Calculated properties

[PBEsol] NaZnSb (P4/nmm), +1% biaxial strain in the (001) plane: relative change in the (001) interplanar spacing = -0.763 %
[PBEsol] anatase TiO2 (I41/amd), +1% biaxial strain in the (001) plane: relative change in the (001) interplanar spacing = -1.460 %